DFT results

When amorphous Ge31S36Te33 is calculated with r2SCAN with HSE06's shift (remark: a learned potential made the glass), the RI at 1550 nm is 3.078.

We ran r²SCAN on amorphous Si<sub>0.48</sub>La<sub>0.21</sub>Y<sub>0.18</sub>Al<sub>0.13</sub>O<sub>1.74</sub> (remark: a learned potential made the glass) and found that its dielectric constant κ (static) is 11.6.

When amorphous Hf<sub>0.88</sub>Ta<sub>0.07</sub>La<sub>0.05</sub>O<sub>2.01</sub> is calculated with r2SCAN with HSE06's shift (remark: a learned potential made the glass), the calculated Tauc bandgap E<sub>g</sub> is 5.17 eV and the RI at 633 nm is 2.090.

We ran r2SCAN with HSE06's shift on amorphous SiAlO<sub>x</sub>N<sub>y</sub> (Si:Al = 65:35, O:N = 46:54) (remark: a learned potential made the glass) and found that its calculated Tauc bandgap E<sub>g</sub> is 5.09 eV and its RI at 633 nm is 1.836.

When glassy As27Sb32Te27Se14 is calculated with r2SCAN+rVV10 (remark: a learned potential made the glass), the mass density is 5.560 g/cm3, the elastic modulus is 23.9 GPa, the mean coordination is 2.75, the average bond distance is 2.720 Å and the formation energy per atom is 0.0204 eV per atom.

When amorphous SiCaO<sub>x</sub>N<sub>y</sub> (Si:Ca = 66:34, O:N = 83:17) is calculated with r2SCAN with HSE06's shift (remark: a learned potential made the glass), the calculated Tauc bandgap E<sub>g</sub> is 5.90 eV and the RI at 633 nm is 1.678.

When amorphous Ta<sub>0.89</sub>Al<sub>0.06</sub>Zr<sub>0.05</sub>O<sub>2.415</sub> is calculated with r2SCAN with HSE06's shift (remark: a learned potential made the glass), the calculated Tauc bandgap E<sub>g</sub> is 4.69 eV and the RI at 633 nm is 2.080.

When amorphous Si<sub>0.48</sub>Al<sub>0.47</sub>P<sub>0.05</sub>O<sub>1.79</sub> is calculated with r²SCAN (remark: a learned potential made the glass), the dielectric constant κ (static) is 5.26.

When amorphous In<sub>0.79</sub>Hf<sub>0.21</sub>O<sub>1.605</sub> is calculated with r2SCAN+rVV10 (remark: a learned potential made the glass), the mass density is 7.414 g/cm3, the elastic modulus is 113 GPa, the mean cation coordination number is 5.78, the average bond distance is 2.146 Å and the formation energy per atom is -2.23 eV per atom.

We ran r²SCAN on glassy 70.1HfO2·16.9Al2O3·13Sc2O3 (remark: a learned potential made the glass) and found that its dielectric constant κ (static) is 16.0.

When amorphous Zn<sub>0.76</sub>Si<sub>0.24</sub>O<sub>1.24</sub> is calculated with r2SCAN with HSE06's shift (remark: a learned potential made the glass), the RI at 633 nm is 1.832.

We ran r2SCAN+rVV10 on amorphous Si<sub>0.27</sub>Ge<sub>0.12</sub>Te<sub>0.61</sub>O<sub>2</sub> (remark: a learned potential made the glass) and found that its mass density is 4.554 g/cm3, its elastic modulus is 50.1 GPa, its mean cation coordination number is 4.12, its average bond distance is 1.849 Å and its formation energy per atom is -1.65 eV per atom.

We ran r²SCAN on amorphous W16Nb12Te72 oxide (remark: a learned potential made the glass) and found that its dielectric constant κ (static) is 25.2.

When amorphous Hf<sub>0.67</sub>Ga<sub>0.27</sub>Zr<sub>0.06</sub>O<sub>1.865</sub> is calculated with r2SCAN with HSE06's shift (remark: a learned potential made the glass), the calculated Tauc bandgap E<sub>g</sub> is 5.38 eV and the RI at 633 nm is 2.054.

We ran r2SCAN with HSE06's shift on amorphous Ge<sub>0.22</sub>Se<sub>0.72</sub>S<sub>0.06</sub> (remark: a learned potential made the glass) and found that its RI at 1550 nm is 2.393.

When amorphous Hf<sub>0.49</sub>Mg<sub>0.25</sub>Zr<sub>0.14</sub>Nb<sub>0.12</sub>O<sub>1.81</sub> is calculated with r2SCAN+rVV10 (remark: a learned potential made the glass), the mass density is 6.996 g/cm3, the elastic modulus is 132 GPa, the mean cation coordination number is 6.00, the average bond distance is 2.077 Å and the formation energy per atom is -3.45 eV per atom.